First-principles data

With PBE, we obtain for C54 TiSi2 in Fddd (+1% biaxial strain in the (001) plane) a first-shell Si bond distance (max.) of 2.830 angstrom and an ε_⊥ (normal to the (001) plane) of -0.244 %.
With LDA, we obtain for B27 titanium monosilicide (uniaxial strain ∥ [010]: -1%) a first-shell Si bond distance (max.) of 2.735 angstrom and an average lateral strain of 0.304 %.
With PBEsol, we obtain for TiPtSi in Pnma (-2% biaxial strain in the (010) plane) a first-shell Si bond distance (max.) of 2.754 angstrom and an ε_⊥ (normal to the (010) plane) of 1.976 %.
Calculations on MnP-type nickel monosilicide ((001) in-plane biaxial strain of +1.5%) with PBEsol yield a first-shell Si bond distance (max.) of 2.704 angstrom and an ε_⊥ (normal to the (001) plane) of -1.609 %.